{"formula": "amorphous mixed oxide of indium, gallium and zinc in the atomic proportions 1:1:2", "case": "O atom (bonded to 1 Ga and 2 Zn; 2.93 Å from the defect) at an O vacancy (charge 0; the missing O was bonded to 2 Ga and 1 Zn; nearest metals Zn at 1.5 Å, Ga at 1.8 Å, Ga at 2.1 Å, Zn at 3.1 Å and Zn at 3.3 Å)", "xc": "HSE06 on r2SCAN geometries", "remark": "such values missed their lab check; a learned potential made the glass; includes a lasting rearrangement of the glass", "¹⁷O C_Q [MHz]": 4.22}
{"formula": "amorphous mixed oxide of indium, gallium and zinc in the atomic proportions 1:4:1", "case": "O atom (bonded to 2 Ga and 2 Zn at 1.82 to 2.31 Å), non-defective cell, melt-quench realization 3", "xc": "HSE06 on r2SCAN geometries", "remark": "such values missed their lab check; a learned potential made the glass; the sign means little, as η is near 1", "¹⁷O C_Q [MHz]": -4.50}
{"formula": "non-crystalline In-Ga oxide of metal composition In:Ga = 2:1", "case": "O atom (bonded to 3 In and 1 Ga; 3.09 Å from the defect) at an O vacancy (charge 0; the missing O was bonded to 1 In and 2 Ga; nearest metals Ga at 1.5 Å, In at 2.1 Å, Ga at 2.1 Å, In at 3.0 Å and In at 3.5 Å)", "xc": "LAK on r2SCAN geometries", "remark": "such values missed their lab check; a learned potential made the glass", "¹⁷O C_Q [MHz]": 3.27}
{"formula": "non-crystalline In-Ga oxide of metal composition In:Ga = 1:5", "case": "O atom (bonded to 3 Ga; to 2 Ga without the defect; 3.90 Å from the defect) at interstitial H (charge -1; as a hydroxyl; nearest metals Ga at 2.2 Å, Ga at 2.3 Å, In at 2.7 Å, Ga at 3.3 Å and Ga at 3.6 Å)", "xc": "HSE06 on r2SCAN geometries", "remark": "such values missed their lab check; a learned potential made the glass; the structure isn't a minimum in HSE06; it may ionize in a larger cell; metals trap two of the electrons, and in HSE06 such forms are almost never as stable as charge +1", "¹⁷O C_Q [MHz]": 5.61}
{"formula": "amorphous Ga2O3", "case": "O atom (bonded to 3 Ga; 3.90 Å from the defect) at an O vacancy (charge +2; the missing O was bonded to 4 Ga; nearest metals Ga at 2.1 Å, Ga at 2.1 Å, Ga at 2.3 Å, Ga at 2.4 Å and Ga at 3.1 Å)", "xc": "HSE06 on r2SCAN geometries", "remark": "such values missed their lab check; a learned potential made the glass", "¹⁷O C_Q [MHz]": 5.95}
{"formula": "amorphous Ga-Zn oxide (Ga:Zn = 2:1)", "case": "O atom (bonded to 1 Ga and 2 Zn; 3.01 Å from the defect) at an O vacancy with one H 2.0 Å away (charge -1; as H on metal; the missing O was bonded to 2 Ga and 2 Zn; the metals nearest to the vacant site are Ga at 1.5 Å, Zn at 1.6 Å, Ga at 2.0 Å, Zn at 2.7 Å and Zn at 2.8 Å)", "xc": "LAK on r2SCAN geometries", "remark": "such values missed their lab check; a learned potential made the glass; metals trap two of the electrons", "¹⁷O C_Q [MHz]": 5.41}
{"formula": "amorphous mixed oxide of indium, gallium and zinc in the atomic proportions 2:1:3", "case": "O atom (bonded to 2 In and 1 Ga; 2.85 Å from the defect) at interstitial H (charge -1; as a hydroxyl; nearest metals Zn at 2.4 Å, Zn at 2.5 Å, Ga at 2.5 Å, In at 2.8 Å and Ga at 3.0 Å)", "xc": "HSE06 on r2SCAN geometries", "remark": "such values missed their lab check; a learned potential made the glass; metals trap two of the electrons, and in HSE06 such forms are almost never as stable as charge +1; includes a lasting rearrangement of the glass", "¹⁷O C_Q [MHz]": 6.24}
{"formula": "amorphous mixed oxide of indium, gallium and zinc in the atomic proportions 1:2:1", "case": "O atom (bonded to 1 Ga and 3 Zn at 1.89 to 2.12 Å), non-defective cell, melt-quench realization 5", "xc": "r2SCAN meta-GGA", "remark": "such values missed their lab check; a learned potential made the glass", "¹⁷O C_Q [MHz]": -3.24, "electric-field-gradient (EFG) asymmetry η": 0.56}
{"formula": "non-crystalline In-Zn oxide of metal composition In:Zn = 5:1", "case": "O atom (bonded to 3 In at 2.03 to 2.12 Å), non-defective cell, melt-quench realization 5", "xc": "HSE06 on r2SCAN geometries", "remark": "such values missed their lab check; a learned potential made the glass", "¹⁷O C_Q [MHz]": 5.58}
{"formula": "amorphous In-Ga oxide (In:Ga = 1:2)", "case": "O atom (bonded to 2 In and 1 Ga at 1.79 to 2.15 Å), defect-free, quenched sample 8", "xc": "r2SCAN meta-GGA", "remark": "such values missed their lab check; a learned potential made the glass", "¹⁷O C_Q [MHz]": 4.79, "electric-field-gradient (EFG) asymmetry η": 0.54}
{"formula": "non-crystalline Ga-Zn oxide of metal composition Ga:Zn = 1:2", "case": "O atom (bonded to 3 Zn; to 4 Zn without the defect; 2.43 Å from the defect) at interstitial H (charge -1; as H on metal; nearest metals Zn at 1.6 Å, Zn at 1.7 Å, Ga at 2.5 Å, Zn at 2.9 Å and Zn at 2.9 Å)", "xc": "LAK on r2SCAN geometries", "remark": "such values missed their lab check; a learned potential made the glass; usually not the lowest form at this charge; includes a lasting rearrangement of the glass; the sign means little, as η is near 1", "¹⁷O C_Q [MHz]": -2.88}
{"formula": "non-crystalline In-Ga oxide of metal composition In:Ga = 3:1", "case": "O atom (bonded to 4 In; to 3 In without the defect; 3.65 Å from the defect) at an O vacancy (charge +2; the missing O was bonded to 3 In and 1 Ga; nearest metals In at 2.0 Å, In at 2.0 Å, Ga at 2.2 Å, In at 2.6 Å and Ga at 3.7 Å)", "xc": "HSE06 on r2SCAN geometries", "remark": "such values missed their lab check; a learned potential made the glass; the sign means little, as η is near 1", "¹⁷O C_Q [MHz]": -1.79}